Calculated properties

Calculations on selenium replacing iodine in a sheet of ZnI2 (1 out of 24) with GGA-PBEsol yield a substitution energy of 1.45 eV. Calculations on Zr substituting for Ge (6-fold site) in gamma-Ge3N4 in Fd-3m (1 in 12) with PET-OMat-S (machine-learned potential) yield a substitution energy of -2.09 eV. With PET-MAD-S 1.6 (machine-learned potential), we obtain for aluminum replacing silicon in FeB-type LaSi in Pnma, orthorhombic (1 out of 16) a substitution energy of 0.67 eV. With r²SCAN, we obtain for Sn substituting for Al in Ti4Al2CN in P-3m1 (1 in 8) (remark: doubtful: it includes the strain energy of another functional's geometry) a substitution energy of -0.02 eV. Calculations on silicon replacing antimony in LiSrSb in Pnma, orthorhombic (1 out of 8) with r²SCAN yield a substitution energy of 2.73 eV. With GGA-PBEsol, we obtain for tin replacing gallium in InGaO3 in R-3, rhombohedral (1 out of 8) (remark: doubtful: it includes the strain energy of another functional's geometry) a substitution energy of 1.24 eV. Calculations on antimony replacing silicon (4-fold site) in Si3Se2O4 in C2, monoclinic (1 out of 9) with GGA-PBE yield a substitution energy of 2.75 eV. With GGA-PBE, we obtain for Al substituting for Ge in KAgGeF6 in F-43m (1 in 4) (remark: doubtful) a substitution energy of -2.26 eV. Calculations on tantalum replacing hafnium in HfSSe in P3m1, trigonal (1 out of 9) with PBE+D3(BJ) yield a substitution energy of 2.00 eV. Calculations on cadmium replacing gallium in GaBP2 in P-4m2, tetragonal (1 out of 8) with RPBE (remark: doubtful: it includes the strain energy of another functional's geometry) yield a substitution energy of 1.47 eV. With optB88-vdW, we obtain for bromine replacing selenium (site 1 of 3) in NbMoSSe3 in P3m1, trigonal (1 out of 12) a substitution energy of 0.25 eV. Calculations on Mn substituting for Cr in WMo2CrN4 in P-3m1 (1 in 4) with GGA-PBEsol (remark: doubtful: it includes the strain energy of another functional's geometry) yield a substitution energy of 0.66 eV. Calculations on arsenic replacing tellurium in CsAuTe in Pmma, orthorhombic (-2.4% (001) epitaxial strain, dopant fraction 1/8) with GGA-PBEsol yield a substitution energy of 1.37 eV. Calculations on bismuth replacing tin in SnSi3 in P21/m, monoclinic (1 out of 8) with GGA-PBE (remark: doubtful: it includes the strain energy of another functional's geometry) yield a substitution energy of 0.83 eV. Calculations on P substituting for Se (site 2 of 4) in WSSe in P3m1 (1 in 12) with MACE-MPA-0+D3(BJ) (machine-learned potential) yield a substitution energy of 0.97 eV. With PBE+D3, we obtain for tellurium replacing bromine in Al2Se2ClBr in Pmm2, orthorhombic (-1.2% biaxial strain in the (001) plane (indexed on the ordered cell), 1 in 4) a substitution energy of 2.24 eV.